Computed values

We ran rev-vdW-DF2//r2SCAN+rVV10 on the removal of one surface atom as NH3(g) on (0001) surface of AlN, three quarters of its topmost aluminum atoms capped by OH and the remainder by H2O, following adsorption of 2.0 HF per square nanometer (cell area 1.00 nm²) (remark: not checked against measurements; a rebuilt layer, which a real surface needn't reach; an upper bound; the polar slab has an unscreened field; the starting surface has a lower form) and found that its lowest-energy removal cost among the sites examined, any ligands taken off the surface is 0.38 eV.
When the removal of one surface atom as Pd(g) on bare Pd(111) following bromine adsorption, 5.1 × 10¹⁴ cm⁻² Br added (cell area 0.79 nm²) is calculated with r2SCAN+rVV10 (remark: not checked against measurements; an upper bound; its electronic state is in doubt; r2SCAN+rVV10's magnetism here may be an artefact), the lowest-energy removal cost among the sites examined, any ligands taken off the surface is 5.19 eV.
When the removal of one surface atom as AgBr(g) on bare Ag(111) following bromine adsorption, 6.9 × 10¹⁴ cm⁻² Br added (cell area 0.86 nm²) is calculated with rev-vdW-DF2//r2SCAN+rVV10 (remark: not checked against measurements; a rebuilt layer, which a real surface needn't reach; an upper bound), the lowest-energy removal cost among the sites examined, any ligands taken off the surface is 1.91 eV.
When the removal of one surface atom as Mo(g) on bare Mo(211) following sulfur adsorption, 16.5 × 10¹⁴ cm⁻² S added (cell area 0.97 nm²) is calculated with rev-vdW-DF2//r2SCAN+rVV10 (remark: not checked against measurements; a rebuilt layer, which a real surface needn't reach; an upper bound; r2SCAN+rVV10's magnetism here may be an artefact), the lowest-energy removal cost among the sites examined, any ligands taken off the surface is 6.47 eV.
When the removal of one surface atom as H2O(g) on initially bare hexagonal La2O3(0001), after adsorbing 1.7 HF per nm² (1.20 nm² cell) is calculated with RPBE//r2SCAN+rVV10 (remark: not checked against measurements; a rebuilt layer, which a real surface needn't reach; an upper bound), the lowest-energy removal cost among the sites examined, any ligands taken off the surface is 0.85 eV.
We ran r2SCAN+rVV10 on the removal of one surface atom as CCl4(g) on 4H-SiC(000-1), with one H on each top C atom, after replacing 9.2 H per nm² by Cl (0.98 nm² cell) (remark: not checked against measurements; a rebuilt layer, which a real surface needn't reach; an upper bound; on the hexagonally stacked one of this polytype's two terraces) and found that its lowest-energy removal cost among the sites examined, any ligands taken off the surface is 11.87 eV.
We ran RPBE//r2SCAN+rVV10 on the removal of one surface atom as NH3(g) on GaN(10-10) (one NH2 per top Ga, one H per top N) after HF adsorption of 1.0 nm⁻² (cell area 0.99 nm²) (remark: not checked against measurements; an upper bound) and found that its lowest-energy removal cost among the sites examined, any ligands taken off the surface is -0.04 eV.
When the removal of one surface atom as Au(g) on bare Au(100) following chlorine adsorption, 0.7 × 10¹⁴ cm⁻² Cl added (cell area 1.34 nm²) is calculated with r2SCAN+rVV10 (remark: not checked against measurements; an upper bound), the lowest-energy removal cost among the sites examined, any ligands taken off the surface is 4.23 eV.
When the removal of one surface atom as AlF3(g) on originally bare (1-102) face of alpha-Al2O3 after uptake of 6.6 HF molecules per square nanometer (cell area 1.22 nm²) is calculated with RPBE//r2SCAN+rVV10 (remark: not checked against measurements; an upper bound), the lowest-energy removal cost among the sites examined, any ligands taken off the surface is 3.12 eV.
We ran RPBE//r2SCAN+rVV10 on the removal of one surface atom as WO2F2(g) on initially clean m-WO3(001) with an adsorbed HF density of 1.8 × 10¹⁴ cm⁻² (cell area 1.08 nm²) (remark: not checked against measurements; an upper bound) and found that its lowest-energy removal cost among the sites examined, any ligands taken off the surface is 1.66 eV.
When the removal of one surface atom as GeBr(g) on Ge(110) with one H on every top Ge atom after H→Br exchange of 4.4 per nm² (cell area 1.36 nm²) is calculated with r2SCAN+rVV10 (remark: not checked against measurements; an upper bound), the lowest-energy removal cost among the sites examined, any ligands taken off the surface is 4.46 eV.
When the removal of one surface atom as SiI2(g) on Si(110) with one H on every top Si atom after H→I exchange of 9.6 per nm² (cell area 1.25 nm²) is calculated with HSE06//r2SCAN+rVV10 (remark: not checked against measurements; a rebuilt layer, which a real surface needn't reach; an upper bound), the lowest-energy removal cost among the sites examined, any ligands taken off the surface is 2.28 eV.
We ran RPBE//r2SCAN+rVV10 on the removal of one surface atom as Nb(g) on bare Nb(110) following bromine adsorption, 4.3 × 10¹⁴ cm⁻² Br added (cell area 0.92 nm²) (remark: not checked against measurements; an upper bound) and found that its lowest-energy removal cost among the sites examined, any ligands taken off the surface is 7.45 eV.
When the removal of one surface atom as GaBr3(g) on initially bare GaAs(110), after adsorbing 5.9 Br per nm² (1.35 nm² cell) is calculated with HSE06//r2SCAN+rVV10 (remark: not checked against measurements; a rebuilt layer, which a real surface needn't reach; an upper bound), the lowest-energy removal cost among the sites examined, any ligands taken off the surface is 3.18 eV.
We ran rev-vdW-DF2//r2SCAN+rVV10 on the removal of one surface atom as TaF5(g) on initially bare cubic TaN(100), after replacing 5.2 N per nm² by 3 F each (0.77 nm² cell) (remark: not checked against measurements; a rebuilt layer, which a real surface needn't reach; an upper bound; its electronic state is in doubt; r2SCAN+rVV10's magnetism here may be an artefact; the slab may be too thin; the starting surface has a lower form) and found that its lowest-energy removal cost among the sites examined, any ligands taken off the surface is 7.33 eV.
When the removal of one surface atom as Co(g) on bare Co(0001) following chlorine adsorption, 1.6 × 10¹⁴ cm⁻² Cl added (cell area 0.63 nm²) is calculated with RPBE//r2SCAN+rVV10 (remark: not checked against measurements; an upper bound), the lowest-energy removal cost among the sites examined, any ligands taken off the surface is 5.35 eV.
We ran RPBE//r2SCAN+rVV10 on the removal of one surface atom as AlI(g) on bare Al(111) following iodine adsorption, 7.3 × 10¹⁴ cm⁻² I added (cell area 0.83 nm²) (remark: not checked against measurements; a rebuilt layer, which a real surface needn't reach; an upper bound) and found that its lowest-energy removal cost among the sites examined, any ligands taken off the surface is 2.15 eV.
When the removal of one surface atom as TiBr(g) on restructured form of adsorbate-free C54-TiSi2(001) after adsorbing 5.1 Br per nm² (cell area 1.57 nm²) is calculated with r2SCAN+rVV10 (remark: not checked against measurements; a rebuilt layer, which a real surface needn't reach; an upper bound), the lowest-energy removal cost among the sites examined, any ligands taken off the surface is 5.98 eV.
We ran rev-vdW-DF2//r2SCAN+rVV10 on the removal of one surface atom as CH2(g) on diamond(100)-(2×1) with one H per dimer atom, HCl coverage 4.0 nm⁻² (cell area 1.01 nm²) (remark: not checked against measurements; a rebuilt layer, which a real surface needn't reach; an upper bound) and found that its lowest-energy removal cost among the sites examined, any ligands taken off the surface is 6.00 eV.
We ran rev-vdW-DF2//r2SCAN+rVV10 on the removal of one surface atom as SrF2(g) on SrO-terminated tetragonal SrTiO3 (001), bare before modification, with 5.0 O/nm² substituted by 2 F each (cell area 1.21 nm²) (remark: not checked against measurements; a rebuilt layer, which a real surface needn't reach; an upper bound) and found that its lowest-energy removal cost among the sites examined, any ligands taken off the surface is 4.68 eV.
We ran r2SCAN+rVV10 on the removal of one surface atom as RhCl3(g) on bare Rh(111) following chlorine adsorption, 16.1 × 10¹⁴ cm⁻² Cl added (cell area 0.75 nm²) (remark: not checked against measurements; a rebuilt layer, which a real surface needn't reach; an upper bound; r2SCAN+rVV10's magnetism here may be an artefact) and found that its lowest-energy removal cost among the sites examined, any ligands taken off the surface is 3.12 eV.
When the removal of one surface atom as PtI2(g) on bare Pt(111) following iodine adsorption, 7.5 × 10¹⁴ cm⁻² I added (cell area 0.80 nm²) is calculated with RPBE//r2SCAN+rVV10 (remark: not checked against measurements; a rebuilt layer, which a real surface needn't reach; an upper bound), the lowest-energy removal cost among the sites examined, any ligands taken off the surface is 1.70 eV.
We ran rev-vdW-DF2//r2SCAN+rVV10 on the removal of one surface atom as MgCl2(g) on surface-hydroxylated (111)-oriented MgO with 13.1 OH/nm² in bridging positions, modified by adsorption of 8.7 HCl/nm² (cell area 0.92 nm²) (remark: not checked against measurements; a rebuilt layer, which a real surface needn't reach; an upper bound) and found that its lowest-energy removal cost among the sites examined, any ligands taken off the surface is 2.43 eV.
When the removal of one surface atom as NH3(g) on rearranged configuration of a-Si3N4 with surface NH2 and NH after HF adsorption at 6.9 molecules/nm² (cell area 1.16 nm²) is calculated with HSE06//r2SCAN+rVV10 (remark: not checked against measurements; a rebuilt layer, which a real surface needn't reach; an upper bound; one patch of a glass that a learned potential made; the starting surface has a lower form), the lowest-energy removal cost among the sites examined, any ligands taken off the surface is 0.33 eV.
We ran rev-vdW-DF2//r2SCAN+rVV10 on the removal of one surface atom as H2O(g) on α-quartz SiO2(10-10) with 7.6 vicinal silanols per nm², after adsorbing 3.1 HF per nm² (cell area 1.31 nm²) (remark: not checked against measurements; an upper bound) and found that its lowest-energy removal cost among the sites examined, any ligands taken off the surface is 0.53 eV.
When the removal of one surface atom as SiS(g) on sulfur-modified NiSi(010) (initially bare, 7.1 adsorbed S/nm², Pnma indexing with b as the smallest lattice constant) (cell area 1.13 nm²) is calculated with rev-vdW-DF2//r2SCAN+rVV10 (remark: not checked against measurements; a rebuilt layer, which a real surface needn't reach; an upper bound; the starting surface has a lower form), the lowest-energy removal cost among the sites examined, any ligands taken off the surface is 3.56 eV.
When the removal of one surface atom as SiF4(g) on initially bare CoSi2(111), ending in a Si-Co-Si trilayer, after adsorbing 3.6 F per nm² (1.10 nm² cell) is calculated with rev-vdW-DF2//r2SCAN+rVV10 (remark: not checked against measurements; an upper bound), the lowest-energy removal cost among the sites examined, any ligands taken off the surface is 1.43 eV.
We ran RPBE//r2SCAN+rVV10 on the removal of one surface atom as TaCl5(g) on rearranged OH-terminated amorphous Ta2O5 after adsorption of 6.3 HCl/nm² (cell area 1.27 nm²) (remark: not checked against measurements; a rebuilt layer, which a real surface needn't reach; an upper bound; one patch of a glass that a learned potential made; the starting surface has a lower form) and found that its lowest-energy removal cost among the sites examined, any ligands taken off the surface is 1.13 eV.
We ran RPBE//r2SCAN+rVV10 on the removal of one surface atom as ZrF4(g) on rearranged bare monoclinic ZrO2(001) after replacement of 8.4 O/nm² with 2 F each (cell area 1.07 nm²) (remark: not checked against measurements; a rebuilt layer, which a real surface needn't reach; an upper bound) and found that its lowest-energy removal cost among the sites examined, any ligands taken off the surface is 0.37 eV.
When the removal of one surface atom as H2O(g) on fluorinated bixbyite Y2O3(111), with 3.1 bridging F per nm², after adsorbing 4.1 HF per nm² (1.94 nm² cell) is calculated with HSE06//r2SCAN+rVV10 (remark: not checked against measurements; a rebuilt layer, which a real surface needn't reach; an upper bound), the lowest-energy removal cost among the sites examined, any ligands taken off the surface is 1.29 eV.
We ran RPBE//r2SCAN+rVV10 on the removal of one surface atom as HfCl4(g) on initially bare amorphous HfO2, after adsorbing 7.5 HCl per nm² (1.20 nm² cell) (remark: not checked against measurements; a rebuilt layer, which a real surface needn't reach; an upper bound; one patch of a glass that a learned potential made) and found that its lowest-energy removal cost among the sites examined, any ligands taken off the surface is 0.60 eV.
We ran RPBE//r2SCAN+rVV10 on the removal of one surface atom as NH3(g) on ZrN(100) slab, initially bare, with H surface coverage of 19.1 atoms per square nanometre (cell area 0.84 nm²) (remark: not checked against measurements; a rebuilt layer, which a real surface needn't reach; an upper bound) and found that its lowest-energy removal cost among the sites examined, any ligands taken off the surface is 0.92 eV.